crystal & system & theory & remark & gallium-69 contact hyperfine constant [MHz] & anisotropic part (A∥ − a_iso)/2 of the ⁶⁹Ga hyperfine interaction [MHz] \\
\hline
alpha-GaN & vacant Ga site paired with Al substituting for Ga (Va_Ga–Al_Ga), charge 0, spin 3/2, about Cs symmetry, nucleus: Ga with 4 N at 1.92 to 1.96 Å, 1.92 Å from the atom with the most spin, mean of 2 alike, the lower in isotropic coupling's size of 2 such & DD-PBE0 on HSE06 geometries & the isotropic part lacks core polarization & -29.3 & -0.42 \\